At the mBEEF level, a neutral Mn antisite on the P site (site 1 of 3) in La₂MnIr₃P₄ (P4̄m2, no. 115) (30 atoms per supercell) shows a DOS within ~0.4 eV of EF of 0.469 states/eV per atom, a spin polarization near EF of 5.78 %, a net spin magnetisation per cell of 13.85 μB and a max. atomic spin moment ms of 3.673 μB.
According to DFT-r2SCAN, ZrHf₂S (Cmcm, no. 63) has a DOS within ~0.4 eV of EF of 0.555 states/eV per atom, a shear modulus (VRH average) of 63.22 GPa, a VRH Young's modulus of 163.3 GPa, a VRH Poisson's ratio of 0.291, an aggregate compressional wave velocity VP of 4.526 km/s and a transverse acoustic velocity vT in polycrystalline form of 2.455 km/s.
According to HISS, a neutral Ba vacancy (next to 8 Si and 4 Zn) in Ba2ZnSi3 (Fmmm) (24-atom cell) has a DOS within ~0.4 eV of EF of 0.242 states/eV per atom.
At the DFT-r2SCAN level, a neutral missing As atom in La₂AsSe (P4/mmm, no. 123) (32 atoms per supercell) (remark: doubtful: the average over energy may be far from the value at the Fermi level itself, and can even change the other way) shows a DOS within ~0.4 eV of EF of 0.481 states/eV per atom.